Computed values

Compound	System	Method	Remark	Calculated reaction energy of the conversion reaction [eV]
clean m-HfO2(-111)	reaction Hf* + 2 GaCl3(g) → [2 Ga in Hf's place, with 2 Cl adsorbed]* + HfCl4(g) at a top Hf atom (originally bonded to 6 O), 1.31 nm² slab cell	ωB97M-V//r2SCAN+rVV10	not checked against measurements	-0.76